Computed values

HSE06 run on AlAs, Al_{As}× center, 54-atom simulation cell finished: computed largest eigenvalue gap in the neighborhood of the Fermi level = 0.397 eV, net spin magnetic moment per cell = 2 μB, maximum local spin moment = 0.175 μB; vs experiment: undoped AlAs (F-43m): band gap 2.16 eV (298 K)
r2SCAN+D3(BJ) run on Sn6SiO8 [I-4m2, tetragonal], Se_{Sn} center, 1/12 substitution finished: substitution energy E_sub = 2.59 eV
PBEsol run on ordered BaZr0.5Ti0.5O3 [P4mm, tetragonal], Bi_{Zr} center, 1/4 substitution (remark: doubtful) finished: substitution energy E_sub = 8.25 eV
r2SCAN+D3(BJ) run on ordered Zr0.5Ti0.5B2(11-20) [P6/mmm, hexagonal], film thickness 6.2 Å finished: surface energy γ = 4.18 J/m²
HSE06 run on PbSnLa2O2 [P4mm, tetragonal] finished: cell volume per atom = 23.7 Å³ per atom
PBEsol run on Cr3Ge [Pm-3n], Al substituting for Cr, 1 in 24 finished: DOS near EF (about ±0.4 eV) = 0.752 states/eV per atom
r²SCAN run on Cu2Co3(10-11) [R-3m, rhombohedral], film thickness 6.4 Å finished: work function Φ = 4.52 eV
r²SCAN run on NiCoRu2 [P-6m2, hexagonal], Ni_{Ru}× center, 36-atom simulation cell finished: DOS near EF (about ±0.4 eV) = 1.089 states/eV per atom, spin polarisation in the vicinity of the Fermi level = 12.23 %, maximum local spin moment = 1.836 μB
r²SCAN run on NbBiO4(001) [I4_1/a, tetragonal], film thickness 8.4 Å finished: surface energy γ = 0.64 J/m²
SOGGA11 run on MnO [P-62m, hexagonal] finished: magnetization M = 2.33 Bohr magnetons per atom
PBEsol run on ordered Cs0.5Rb0.5BrF6 [R-3m, rhombohedral] (remark: doubtful) finished: me* = 3.24 m0
PET-MAD-S 1.6 (machine-learned potential) run on Ga8Ni3Ca3 [P-1, triclinic], Si_{Ga} center (7-fold site), 1/16 substitution finished: substitution energy E_sub = 0.10 eV
AM05 run on Nb2V2N5 [Cm] finished: DOS near EF (about ±0.4 eV) = 0.438 states/eV per atom
HISS run on AuRh2Y5 [Fmmm, orthorhombic] finished: DOS near EF (about ±0.4 eV) = 0.636 states/eV per atom
LDA run on ordered TaW4.5Mo0.5 [I4/mmm, tetragonal], Vac_{W}× center (site 1 of 4), 24-atom simulation cell finished: DOS near EF (about ±0.4 eV) = 0.553 states/eV per atom
PBEsol run on RbDyO2 [R-3m], (11-20) surface, 3.5 Å film finished: magnetization M = 1.25 Bohr magnetons per atom